Computed values

Formula, Symmetry, Case, Method, Remark, Result
hexagonal Hg3S2Se, P6_3mc, -, DFT-r2SCAN, doubtful, E_f -0.2 eV/atom
monoclinic Co6NiPt, C2/m, -2.4% uniaxial strain along [100], PET-OMat-S (machine-learned potential), -, volume 11 Å^3/atom
CoIn2, Fddd, -0.75% uniaxial strain along [001], HISS, -, computed energy gap 0.0 eV
rhombohedral Al3As7Ga2In2, R3m, -, DFT-r2SCAN, -, cell parameter a 4.098 Å; unit cell dimension c 70.41 Å; mass density 4.741 g/cc; average nearest-neighbor distance 2.476 Å
Ag2HgGeS4, I-42m, -, DFT-PBEsol, -, elastic modulus C44 23.48 GPa; Voigt-Reuss-Hill Poisson ratio ν_VRH 0.381; longitudinal sound speed in the polycrystalline material 3.957 km/s; shear sound speed (polycrystalline) 1.738 km/s; Debye temperature from elastic constants 206.8 K
Pt2Ag5Au5, Pmmm, -2% uniaxial strain along [010], EAM (force field), -, volume 16 Å^3/atom
orthorhombic FeGaIr2PdTi2Zn, I2_12_12_1, -2.4% uniaxial strain along [100], SevenNet-l3i5 (machine-learned potential), doubtful: it relaxed to a cell whose proportions differ from the given one's by over 8%, volume 14 Å^3/atom
trigonal Al2InNP2, P3m1, -, DFT-r2SCAN, -, E_f -0.4 eV/atom